compound, symmetry, case, functional, result
NiZnAl, "Imma, no. 74", -, r²SCAN, E_f -0.33 eV/atom
CaCo2O6, "P-31m, no. 162", +2.25% uniaxial deformation along [11-20], GGA-PBEsol, total magnetic moment per atom 0.44 μ_B/atom
Ag2CuIn, Pmmm, -, HSE, cell volume per atom 17.3 A^3/atom
Mo3Ru2Cu3, "P-4m2, no. 115", -, GGA-PBEsol, cell volume per atom 13.5 A^3/atom